Calculations on CaFe2Ge2 (C2/m) with GGA-PBE yield a mean atomic volume of 17 Å^3/atom.
Calculations on monoclinic TcFe2MnO6 (Pc, no. 7) with r2SCAN+U yield a largest local moment of 3.99 μB and a magnetisation μ_0M of 0.00 T.
With r2SCAN+rVV10, we obtain for KIn3S4 (I422) a magnetization M of 0.0 μB per atom.
Calculations on cubic CrInRb2F6 (Fm-3m, no. 225) with HSE yield a lowering of the HSE06 energy gap when all spins are set parallel of 0.21 eV and a HSE06 band gap in the ferromagnetic state of 3.89 eV.